First-principles data

1. LiW3Se3 [Pmna]: r2SCAN meta-GGA volume 22 Å³/atom
2. Mg₄Yb₃Er₂ [I4mm]: DFT (PBE) shear modulus 17 GPa, Young's modulus 43 GPa
3. AuHgSBr [P2₁/m]: r2SCAN meta-GGA energy of formation -0.3 eV/atom
4. Li₅CdGeBi [R3m]: DFT (PBE) energy of formation -0.4 eV/atom